DFT results

## (01-12) facet of InF3, ligand transfer F* + AlCl(CH3)2 → Cl* + AlF(CH3)2, which hands Cl to a top In atom (originally bonded to 6 F; already with 1 Cl in place of as many F), 1.17 nm² cell
r²SCAN+rVV10 results
remark: not checked against measurements; other bonds change too
reaction energy (from the most strongly bound state found to the separated products): 2.45 eV

## fluorinated anatase TiO2(101), with 5.2 terminal F and 5.2 bridging F per nm², C atom (bonded to 3 H and C) of intact adsorbed EtOH, coverage 0.86 per nm²
r²SCAN ΔSCF on r²SCAN+rVV10 geometries results
remark: not checked against measurements
core-level C 1s binding-energy shift (relative to C bonded to 3 H and C in gaseous EtOH): 0.49 eV
initial-state part of the C 1s shift (relative to C bonded to 3 H and C in gaseous EtOH): 1.69 eV
final-state (screening) part of the C 1s shift (relative to C bonded to 3 H and C in gaseous EtOH): -1.20 eV

## metal-ferroelectric-metal stack of (001)-oriented P4mm BaTiO3 and Rh(001) electrodes at zero bias, 17 cation planes thick, ending in TiO2, fcc Rh strained to fit the film, abrupt single-domain model
PBEsol in Quantum ESPRESSO on r²SCAN+rVV10 geometries results
remark: the same calculation in HSE06 missed its lab check; carriers spilled into the film in r2SCAN+rVV10, so barriers and fields reflect a pinned band edge, not the interface
electron barrier (interface that the polarization points away from): 0.24 eV
electron barrier (interface that the polarization points toward): -0.30 eV
hole barrier (interface that the polarization points away from): 1.57 eV
hole barrier (interface that the polarization points toward): 2.12 eV

## single adatom of Ru on Cu(111) with one quarter of its top-layer sites taken by Cr
transition-state theory on r²SCAN+rVV10 with PBEsol's prefactor results
remark: not checked against measurements; the search for paths was incomplete; the program warned about an electronic state; functionals disagree on its spin; the added element's arrangement is assumed; only a scale, as the barrier is under 3 kT
rate per path of hopping in the easiest direction (25 °C): 1.9e+11 s⁻¹
rate per path of hopping in the easiest direction (100 °C): 3e+11 s⁻¹
rate per path of hopping in the easiest direction (250 °C): 4.9e+11 s⁻¹
rate per path of hopping in the easiest direction (400 °C): 6.5e+11 s⁻¹

## hydroxylated m-HfO2 (-111) with 2.3/nm² terminal OH and 2.3/nm² bridging OH, subsequently modified by replacing OH with Cl (3.1/nm²), recoil ejection of HfCl from the surface, kick along the outward normal to the group HfCl as a whole with ligands that it shared with its neighbours, which has 6 Hf-O, 1 Hf-Cl and 1 Cl-Hf bonds to the surface and whose Hf lies 2.51 Å below the highest atom, 1.31 nm² cell at 0 K
DFT-r2SCAN results
remark: not checked against measurements
frozen-atom removal energy (to take neutral HfCl far away with every atom frozen): 21.74 eV

## OH-terminated α-cristobalite SiO2(101) with 4.9 single Si-OH groups per nm², band of the symmetric B-O stretch of OH bonded to B (mixed with the Si-O stretch of O bonded to B and Si; motion of the slab's own bonds; one mode per cell) at the reacting site before the step B-O-H* + HfCl4 → B-O-HfCl3* + HCl (earlier: BCl3 binds at O-H and loses Cl as HCl, then H2O replaces the grafted group's Cl with OH, releasing HCl (twice)), 1.6 nm² cell
r²SCAN+rVV10 results
remark: less sure, as it couples to atoms that were held
share of the named motion in the band: 29 %

## antipolar orthorhombic (Pbca) Hf0.5Zr0.5O2 with S on 1.56% of the anion sites, stress-free, one quasi-random Hf16Zr16O63S cell
r²SCAN+rVV10 results
remark: not checked against measurements
shortest edge of the pseudocubic cell: 5.032 Å
middle edge of the pseudocubic cell: 5.074 Å
longest edge of the pseudocubic cell: 5.257 Å

## the reaction HCN* → CN* + H* on Ni/Si-terminated NiSi(111)
harmonic transition-state theory on RPBE//rev-vdW-DF2 results
log10 of the backward rate constant in s⁻¹ (300 °C, per site at unit coverages): 4.3